Relaxed structures from a DFT study of Al on Ga's site at the As core of the 90° Shockley partial in GaAs (F-43m)

They can include metastable forms and reference structures, such as a clean host or a free molecule. Learned potentials proposed many of the starting structures, and made any amorphous part.

The defect in the dipole's cell (AlAs288Ga287), relaxed in r2SCAN:
576
Lattice="19.6274 -19.6999 0.0151 21.968 19.6999 -0.0305 0 0 16.0337" pbc="T T T"
As 10.983 -10.245 0.007
As 17.976 -10.247 0.004
As 24.882 -10.229 0.011
Ga 20.298 -9.429 0.011
Ga 27.186 -9.427 0.006
As 20.343 -6.97 0.022
As 27.215 -6.977 0.028
Ga 8.596 -6.11 0.005
Ga 15.714 -6.138 0.005
Ga 22.664 -6.143 0.03
As 8.502 -3.654 0.004
As 15.846 -3.683 0.007
As 22.804 -3.683 0.044
Ga 18.209 -2.87 0.027
As 18.556 -0.428 0.033
As 25.598 -0.414 0.016
Ga 7.896 0.4 0.046
Ga 20.884 0.416 0.04
As 21.141 2.867 0.025
As 28.203 2.867 0.018
As 14.352 2.993 0.002
Ga 16.635 3.739 0.017
Ga 23.467 3.709 0.03
As 30.605 6.114 0.026
As 16.708 6.172 0.016
As 23.577 6.165 0.015
Ga 12.131 6.981 -0.009
Ga 19 6.978 0.006
Ga 25.903 6.988 0.015
Ga 32.941 6.967 -0.021
As 12.128 9.416 0.01
As 19.028 9.422 -0.007
As 25.943 9.448 -0.003
Ga 14.437 10.173 0.021
Ga 21.319 10.263 -0.01
Ga 28.267 10.276 -0.002
As 14.427 12.606 0.043
As 28.244 12.738 -0.022
Ga 29.519 -6.188 0.05
As 29.582 -3.726 0.059
Ga 25.133 -2.851 0.057
As 3.445 -0.408 0.051
Ga 28.025 0.417 0.053
Ga 30.599 3.627 0.086
Ga 31.904 -3.038 0.191
Ga 13.883 0.61 0.281
As 32.52 -0.642 0.596
Ga 11.636 0.603 1.306
As 34.803 -0.675 1.581
As 12.245 -3.566 1.849
Ga 12.183 -6.047 1.938
Ga 35.161 -3.096 1.93
Ga 39.294 0.43 1.905
As 10.961 2.926 1.898
As 20.018 15.968 1.937
Ga 22.292 16.817 1.946
As 21.97 19.275 1.94
As 16.969 -16.82 1.975
Ga 19.276 -15.982 1.99
As 19.166 -13.53 1.999
As 26.042 -13.498 1.992
Ga 14.475 -12.734 1.994
Ga 21.475 -12.707 2.005
As 14.473 -10.255 1.998
As 21.45 -10.251 2.013
As 28.307 -10.245 2.008
Ga 30.611 -9.488 2.028
Ga 9.816 -9.382 2.016
Ga 16.809 -9.428 2.01
Ga 23.754 -9.417 2.02
As 30.612 -7.052 2.05
As 16.855 -6.961 2.023
As 23.801 -6.962 2.031
As 9.831 -6.891 2.005
Ga 19.195 -6.148 2.027
Ga 26.11 -6.141 2.037
As 5.022 -3.661 2.005
As 19.335 -3.689 2.041
Ga 21.679 -2.851 2.043
Ga 14.691 -2.811 1.987
As 22.031 -0.406 2.038
Ga 4.639 0.429 2.047
Ga 24.41 0.426 2.026
As 4.23 2.878 1.983
As 17.714 2.86 2.021
As 24.637 2.881 2.023
Ga 34.165 3.599 1.977
Ga 20.014 3.694 2.027
Ga 26.996 3.688 2.028
Ga 6.485 3.759 1.956
Ga 13.204 3.812 1.978
As 20.125 6.149 2.014
As 34.109 6.092 1.972
As 13.264 6.23 2.012
As 27.081 6.156 2.012
Ga 8.7 7.019 1.956
Ga 15.572 6.966 2.02
Ga 22.43 6.989 2.015
Ga 29.423 6.971 2.025
As 15.585 9.398 2.027
As 22.47 9.447 1.999
As 29.457 9.452 2
Ga 17.877 10.209 1.997
Ga 24.783 10.28 1.998
As 17.851 12.651 1.97
As 24.76 12.74 1.98
Ga 20.125 13.515 1.972
Ga 27.078 13.579 1.986
Ga 32.922 -6.354 2.086
As 26.243 -3.68 2.061
Ga 28.561 -2.871 2.089
Ga 7.344 -2.786 2.05
As 15.212 -0.401 2.071
Ga 17.503 0.404 2.052
As 31.738 2.834 2.15
As 32.925 -3.937 2.175
As 29.026 -0.429 2.159
As 7.022 -0.334 2.193
Ga 31.388 0.417 2.447
As 11.755 -0.363 3.636
Al 35.733 0.365 3.685
As 38.098 -0.445 3.836
Ga 11.194 -2.751 3.911
Ga 37.721 3.684 3.945
Ga 9.851 3.8 3.925
As 9.841 6.232 3.949
Ga 18.871 16.804 3.933
As 20.433 -16.819 3.991
Ga 22.728 -15.986 4.006
As 15.66 -13.556 3.994
As 22.621 -13.532 4.009
Ga 17.988 -12.723 4.002
Ga 24.915 -12.702 4.011
As 10.979 -10.257 4.013
As 17.972 -10.263 4.009
As 24.886 -10.247 4.021
Ga 13.303 -9.388 3.995
Ga 20.295 -9.437 4.016
Ga 27.184 -9.433 4.019
As 20.347 -6.979 4.024
As 27.212 -6.983 4.042
As 13.328 -6.899 3.978
Ga 15.687 -6.112 4.023
Ga 22.665 -6.14 4.032
Ga 8.675 -5.995 4.016
As 36.282 -3.846 3.953
As 22.809 -3.684 4.041
As 15.788 -3.646 4.038
As 8.7 -3.488 4.019
Ga 3.783 -2.872 3.998
Ga 18.173 -2.853 4.035
As 3.433 -0.418 3.999
Ga 1.114 0.425 3.966
Ga 20.878 0.417 4.049
As 35.383 2.799 3.956
As 14.28 2.864 3.967
As 21.151 2.869 4.025
As 7.566 2.999 3.984
Ga 16.576 3.671 4.017
Ga 23.479 3.709 4.026
As 16.68 6.125 4.023
As 23.59 6.17 4.015
Ga 18.979 6.949 4.018
Ga 12.132 7.01 4.014
Ga 25.917 7.001 4.013
Ga 32.927 6.951 3.985
As 12.128 9.437 4.023
As 19.013 9.401 4.006
As 25.965 9.47 3.998
Ga 14.444 10.168 4.041
Ga 21.307 10.247 4.003
Ga 28.296 10.314 4
As 21.274 12.703 3.982
As 28.305 12.797 3.985
Ga 16.713 13.418 3.981
Ga 23.572 13.536 3.98
As 23.455 15.99 3.959
Ga 29.518 -6.214 4.062
As 29.584 -3.758 4.101
Ga 25.133 -2.846 4.06
As 18.53 -0.411 4.093
As 25.486 -0.4 4.067
Ga 14.053 0.391 4.057
Ga 27.834 0.445 4.112
As 28.126 2.887 4.067
Ga 30.506 3.674 4.123
As 30.576 6.143 4.052
As 14.436 12.591 4.07
Ga 31.893 -3.073 4.216
Ga 8.066 0.61 4.28
As 32.362 -0.665 4.58
Ga 10.304 0.597 5.325
As 34.688 -0.666 5.594
Ga 35.117 -3.081 5.936
Ga 39.226 0.412 5.87
As 10.934 2.921 5.907
As 21.954 19.284 5.933
As 16.947 -16.832 5.971
Ga 19.262 -15.994 5.992
As 19.155 -13.54 6.007
As 26.038 -13.501 6.027
Ga 14.458 -12.747 5.994
Ga 21.467 -12.715 6.014
As 14.464 -10.267 5.993
As 21.441 -10.257 6.021
As 28.306 -10.26 6.018
Ga 30.606 -9.492 6.042
Ga 9.814 -9.388 6.018
Ga 16.801 -9.443 6.009
Ga 23.746 -9.421 6.021
As 16.854 -6.979 6.011
As 23.789 -6.966 6.036
As 9.829 -6.897 6.018
Ga 19.191 -6.16 6.023
Ga 12.178 -6.052 6.002
Ga 26.098 -6.144 6.045
As 4.999 -3.693 5.995
As 19.328 -3.704 6.025
As 12.233 -3.566 6.003
Ga 21.666 -2.866 6.034
Ga 7.307 -2.807 6.001
As 21.992 -0.418 6.041
Ga 4.464 0.417 6.035
Ga 24.309 0.443 6.036
As 4.227 2.88 5.998
As 17.694 2.855 6.027
As 24.604 2.891 6.041
Ga 34.11 3.581 5.981
Ga 13.226 3.705 5.98
Ga 20.009 3.679 6.026
Ga 6.492 3.758 6.013
As 20.122 6.138 6.022
As 34.089 6.078 5.982
As 13.253 6.155 6.002
As 27.061 6.184 6.031
Ga 15.554 6.939 6.028
Ga 8.703 7 5.97
Ga 22.43 6.975 6.019
Ga 29.403 6.995 6.046
As 15.578 9.379 6.044
As 22.468 9.434 6.006
As 29.449 9.467 6.015
Ga 17.872 10.2 6.013
Ga 24.78 10.264 6.003
As 17.847 12.645 5.997
As 24.751 12.722 5.984
Ga 20.119 13.52 5.983
Ga 27.066 13.554 5.983
As 20.008 15.979 5.953
Ga 22.287 16.827 5.96
As 30.608 -7.062 6.064
Ga 32.917 -6.366 6.105
As 26.22 -3.686 6.069
Ga 28.53 -2.866 6.104
Ga 14.647 -2.785 6.063
As 6.745 -0.399 6.085
Ga 17.329 0.41 6.089
As 31.686 2.809 6.147
Ga 26.947 3.728 6.056
As 32.904 -3.952 6.206
As 28.916 -0.42 6.166
As 14.934 -0.336 6.207
Ga 31.288 0.386 6.477
As 10.198 -0.386 7.636
Ga 35.685 0.365 7.727
As 38.063 -0.446 7.835
Ga 10.819 -2.773 7.909
As 35.369 2.805 7.948
Ga 37.711 3.684 7.945
Ga 9.868 3.767 7.928
Ga 18.838 16.803 7.944
As 20.421 -16.825 7.996
Ga 22.714 -15.994 8.01
As 15.647 -13.555 7.998
As 22.616 -13.538 8.017
Ga 17.978 -12.724 8.009
Ga 24.899 -12.679 8.019
As 10.973 -10.261 8.022
As 17.96 -10.262 8.018
As 24.875 -10.235 8.027
Ga 13.307 -9.424 8.001
Ga 20.284 -9.441 8.024
Ga 27.178 -9.439 8.022
As 20.327 -6.983 8.033
As 27.201 -6.992 8.046
As 13.356 -6.95 7.984
Ga 22.644 -6.153 8.038
Ga 8.598 -6.111 8.023
Ga 15.706 -6.146 8.018
As 36.235 -3.817 7.974
As 8.506 -3.655 8.022
As 15.838 -3.69 8.019
As 22.767 -3.696 8.048
Ga 3.809 -2.86 8.009
Ga 18.2 -2.876 8.033
As 18.539 -0.432 8.036
Ga 1.094 0.417 7.999
Ga 20.859 0.416 8.03
As 7.623 2.88 7.993
As 21.135 2.865 8.038
As 14.356 2.993 8.018
Ga 16.641 3.736 8.033
Ga 23.46 3.709 8.047
As 9.835 6.202 7.97
As 16.711 6.17 8.034
As 23.576 6.165 8.032
Ga 32.911 6.945 7.995
Ga 12.134 6.971 8.004
Ga 19.004 6.976 8.028
Ga 25.9 6.993 8.04
As 12.13 9.403 8.018
As 19.027 9.422 8.021
As 25.942 9.451 8.017
Ga 21.321 10.26 8.01
Ga 28.267 10.274 8.022
As 21.283 12.715 7.99
As 28.246 12.736 7.998
Ga 16.691 13.439 7.994
Ga 23.584 13.546 7.988
As 23.473 16.001 7.965
Ga 29.505 -6.224 8.067
As 29.56 -3.773 8.101
Ga 25.08 -2.856 8.054
As 3.436 -0.412 8.072
As 25.361 -0.403 8.059
Ga 7.905 0.399 8.066
Ga 27.671 0.45 8.053
As 28.087 2.882 8.067
Ga 30.477 3.662 8.127
As 30.561 6.135 8.06
Ga 14.436 10.167 8.055
As 14.419 12.599 8.099
Ga 31.86 -3.066 8.236
Ga 13.893 0.609 8.298
As 32.256 -0.661 8.664
Ga 11.645 0.602 9.325
As 34.602 -0.616 9.655
As 12.248 -3.568 9.866
Ga 39.186 0.418 9.871
As 10.964 2.925 9.915
As 21.9 19.273 9.931
As 16.947 -16.826 9.967
Ga 19.261 -15.992 9.993
As 19.152 -13.54 10.009
As 26.039 -13.506 10.006
Ga 14.453 -12.755 10.009
Ga 21.463 -12.72 10.018
As 14.459 -10.271 10.012
As 21.434 -10.265 10.026
As 28.303 -10.26 10.021
Ga 30.614 -9.52 10.036
Ga 9.815 -9.387 10.033
Ga 16.796 -9.44 10.025
Ga 23.737 -9.435 10.034
As 16.842 -6.972 10.038
As 23.769 -6.983 10.043
As 9.832 -6.895 10.021
Ga 19.181 -6.159 10.04
Ga 26.073 -6.173 10.047
Ga 12.183 -6.05 9.953
As 5.026 -3.662 10.021
Ga 35.075 -3.027 9.966
Ga 14.694 -2.812 10.005
As 4.23 2.874 9.998
As 17.716 2.855 10.039
Ga 34.096 3.556 9.984
Ga 20.017 3.686 10.048
Ga 6.486 3.754 9.97
Ga 13.207 3.811 9.996
As 20.129 6.141 10.034
As 34.079 6.062 9.985
As 13.266 6.23 10.03
Ga 8.698 7.008 9.97
Ga 15.575 6.96 10.04
Ga 22.432 6.985 10.037
As 22.473 9.443 10.018
As 29.454 9.452 10.031
Ga 17.873 10.222 10.023
Ga 24.784 10.279 10.02
As 17.838 12.671 10.007
As 24.762 12.738 9.998
Ga 20.116 13.524 9.988
Ga 27.08 13.578 10.004
As 19.999 15.981 9.952
Ga 22.277 16.822 9.956
As 30.607 -7.093 10.054
Ga 32.896 -6.33 10.133
As 19.31 -3.699 10.054
As 26.16 -3.718 10.058
Ga 21.645 -2.863 10.054
Ga 28.456 -2.918 10.083
Ga 7.348 -2.786 10.067
As 28.691 -0.458 10.053
As 15.218 -0.403 10.091
As 21.925 -0.412 10.065
Ga 4.641 0.426 10.058
Ga 17.512 0.399 10.072
Ga 24.248 0.442 10.058
As 31.653 2.752 10.132
As 24.601 2.885 10.06
Ga 26.959 3.709 10.083
As 27.065 6.169 10.051
Ga 29.412 6.971 10.072
As 15.588 9.392 10.053
As 7.025 -0.335 10.209
As 32.852 -3.9 10.254
Ga 30.958 0.368 10.456
As 11.76 -0.363 11.656
Ga 35.682 0.411 11.785
Ga 11.198 -2.751 11.928
As 38.062 -0.434 11.853
Ga 1.093 0.421 11.948
Ga 37.733 3.694 11.945
Ga 9.852 3.8 11.942
Ga 18.847 16.816 11.947
As 20.421 -16.823 11.995
Ga 22.718 -15.995 12.016
As 15.665 -13.548 12.005
As 22.609 -13.545 12.022
Ga 17.99 -12.721 12.015
Ga 24.902 -12.723 12.025
As 10.979 -10.261 12.029
As 17.969 -10.263 12.024
As 24.862 -10.276 12.035
Ga 27.158 -9.479 12.031
Ga 13.304 -9.389 12.01
Ga 20.289 -9.443 12.031
As 20.332 -6.986 12.04
As 27.159 -7.045 12.049
As 13.328 -6.9 11.995
Ga 22.645 -6.155 12.047
Ga 15.687 -6.113 12.041
Ga 8.677 -5.996 12.033
As 36.232 -3.767 11.986
As 8.703 -3.488 12.035
Ga 3.782 -2.869 12.007
As 3.42 -0.417 11.997
Ga 27.629 0.41 12.036
As 14.28 2.864 11.986
As 35.394 2.851 11.955
As 7.566 3 12
Ga 16.578 3.665 12.036
As 16.682 6.117 12.041
As 9.841 6.232 11.967
As 23.588 6.171 12.044
Ga 18.98 6.945 12.034
Ga 32.929 6.945 12.004
Ga 12.133 7.009 12.033
Ga 25.913 7.006 12.049
As 12.128 9.436 12.044
As 19.016 9.397 12.02
As 25.965 9.473 12.025
Ga 21.308 10.248 12.017
Ga 28.296 10.317 12.026
As 21.275 12.705 11.992
As 28.307 12.798 12.005
Ga 16.689 13.477 12.007
Ga 23.572 13.539 11.993
As 23.454 15.993 11.964
Ga 29.467 -6.334 12.054
As 29.454 -3.917 12.06
As 22.766 -3.7 12.056
As 15.787 -3.647 12.058
Ga 18.172 -2.857 12.061
Ga 25.077 -2.872 12.063
As 18.52 -0.414 12.131
As 25.333 -0.417 12.068
Ga 14.059 0.39 12.078
Ga 20.862 0.415 12.107
As 28.13 2.838 12.085
As 21.145 2.866 12.057
Ga 30.553 3.609 12.145
Ga 23.469 3.71 12.064
As 30.586 6.099 12.084
Ga 14.442 10.173 12.059
As 14.431 12.601 12.091
Ga 31.669 -3.056 12.253
Ga 8.068 0.611 12.295
As 31.145 -0.651 12.769
Ga 10.304 0.597 13.341
As 34.798 -0.486 13.834
As 28.887 -0.606 13.875
Ga 39.258 0.423 13.868
As 10.932 2.922 13.925
As 21.977 19.287 13.932
As 16.948 -16.825 13.983
Ga 19.262 -15.996 14.003
As 19.155 -13.54 14.021
As 26.037 -13.502 14.044
Ga 14.506 -12.701 14.014
Ga 21.465 -12.722 14.03
As 21.433 -10.266 14.038
As 28.307 -10.258 14.035
As 14.487 -10.233 14.011
Ga 9.817 -9.388 14.034
Ga 16.82 -9.423 14.028
Ga 23.735 -9.44 14.038
As 16.864 -6.964 14.032
As 9.831 -6.897 14.035
Ga 19.201 -6.152 14.046
Ga 12.18 -6.052 14.02
As 4.997 -3.688 14.007
As 12.234 -3.565 14.022
Ga 35.091 -2.954 13.98
Ga 7.307 -2.804 14.015
Ga 4.456 0.417 14.039
As 4.221 2.88 14.01
Ga 13.224 3.707 13.999
Ga 34.23 3.692 14.014
Ga 6.488 3.757 14.028
As 20.12 6.136 14.04
As 13.25 6.158 14.023
As 34.152 6.155 14.003
Ga 15.553 6.937 14.042
Ga 8.703 7.002 13.989
Ga 22.425 6.98 14.041
As 22.467 9.438 14.023
As 29.455 9.456 14.033
Ga 17.871 10.204 14.018
Ga 24.778 10.271 14.022
As 17.85 12.65 13.991
As 24.75 12.728 13.999
Ga 20.123 13.524 13.992
Ga 27.065 13.56 13.998
As 20.014 15.983 13.952
Ga 22.292 16.828 13.966
Ga 30.609 -9.484 14.065
As 30.607 -7.052 14.08
As 23.765 -6.99 14.052
Ga 32.908 -6.31 14.101
Ga 26.07 -6.195 14.057
As 19.337 -3.698 14.053
As 26.143 -3.748 14.073
Ga 28.44 -3.011 14.052
Ga 21.676 -2.863 14.071
Ga 14.649 -2.785 14.084
As 6.74 -0.397 14.093
As 22.017 -0.417 14.094
Ga 17.328 0.409 14.124
Ga 24.346 0.438 14.11
As 17.691 2.853 14.051
As 24.623 2.886 14.071
Ga 20.004 3.679 14.052
Ga 26.978 3.701 14.067
As 27.074 6.165 14.054
Ga 29.418 6.977 14.064
As 15.581 9.376 14.054
As 32.885 -3.876 14.165
As 14.933 -0.337 14.232
As 31.906 2.827 14.152
Ga 32.587 0.447 14.386
As 10.19 -0.386 15.651
Ga 35.975 0.396 15.769
As 36.267 -3.828 15.945
Ga 10.816 -2.773 15.925
As 38.257 -0.44 15.907
Ga 9.865 3.77 15.946
As 20.419 -16.821 16.014
Ga 22.713 -15.992 16.027
As 15.679 -13.53 16.02
As 22.619 -13.535 16.035
Ga 18.001 -12.707 16.03
Ga 24.903 -12.673 16.036
Ga 13.319 -9.411 16.021
As 13.362 -6.939 16.003
Ga 3.81 -2.858 16.023
Ga 1.108 0.422 16.011
As 35.443 2.823 15.991
As 7.619 2.882 16.01
Ga 37.753 3.71 15.98
As 9.833 6.206 15.989
As 21.285 12.718 16.001
Ga 16.707 13.431 15.99
Ga 23.585 13.55 16.003
As 23.475 16.004 15.977
Ga 18.872 16.792 15.959
